DFT results

## ZrRu₃Ga₂ in No. 164
DFT (r2SCAN) results
formation energy: -0.5 eV per atom

## Fr₂LiAsS₄ in No. 36
r2SCAN+rVV10 results
formation energy: -1.0 eV per atom

## BaCa₂SnBr₈ in No. 10
r2SCAN+rVV10 results
average Bader charge of Ba: 1.57 e
average Bader charge of Ca: 1.58 e
average Bader charge of Sn: 1.23 e
average Bader charge of Br: -0.74 e

## LaPt₂B₂C (lanthanum platinum borocarbide) in No. 139
DFT (r2SCAN) results
average Bader charge of La: 1.75 e
average Bader charge of Pt: -0.60 e
average Bader charge of B: 0.95 e
average Bader charge of C: -2.44 e

## YNb₄S₈ in No. 194
DFT (r2SCAN) results
plasma energy: 1.62 eV
Fermi-surface rms average of vF: 2.55 ×10⁵ m/s
ρλ: 51.4 ×10⁻¹⁶ Ω m²
ωp,min: 0.96 eV
maximum Drude plasma frequency: 1.86 eV
resistivity scaling figure of merit ρλ for the best axis: 38.5 ×10⁻¹⁶ Ω m²

## Sc₅As₂P₂ in No. 64
DFT (r2SCAN) results
arsenic electric field gradient (Vzz): -3.96 ×10²¹ V/m²
ηQ(As): 0.57
size of the As NMR quadrupolar coupling CQ: 29.8 MHz
highest pure quadrupole resonance frequency of arsenic: 15.7 MHz
phosphorus electric field gradient (Vzz): 1.03 ×10²¹ V/m²
ηQ(P): 0.10

## Sr₅InAl₅ in No. 187
DFT (r2SCAN) results
Fermi-level DOS projected onto Sr 4d orbitals (per eV per Sr atom): 0.50
Fermi-level DOS projected onto In 5s orbitals (per eV per In atom): 0.011
Fermi-level DOS projected onto In 5p orbitals (per eV per In atom): 1.59
Fermi-level DOS projected onto Al 3p orbitals (per eV per Al atom): 0.35

## C₁₁H₁₀BF₂IN₂ in No. 2
r2SCAN+rVV10 results
electron density-of-states effective mass: 6.8 mₑ
effective conduction band density of states (300 K): 4.4e+20 cm⁻³
ΔE to next CB: 0.03 eV
hole effective mass mh*: 7.9 mₑ
hole DOS mass mdh: 8.6 mₑ
NV (300 K): 6.3e+20 cm⁻³